Q: What does DFT (r2SCAN) give for a Cu1 Na2 O7 P2(100) slab (C2/c) (Na termination above O, from the bulk band edges)?
A: The CBM depth below vacuum is 3.47 eV.

Q: What does hybrid DFT (HSE06) give for a Lu1 O3 Y1(110) slab (C2) (O termination above YO, O and Y$_{2}$O, from the bulk band edges)?
A: The CBM depth below vacuum is 0.38 eV.

Task: estimate the hybrid DFT (HSE06) result for the (100) surface of MgCd3Te4 (P-43m) (ending in half a plane of Cd over 2 Te, from the bulk band edges).
Answer: CBM depth below vacuum 3.75 eV

Task: estimate the hybrid DFT (HSE06) result for the (111) surface of ZnSeO4·H2O (C2/c) (ending in O over O, from the bulk band edges).
Answer: CBM depth below vacuum 4.21 eV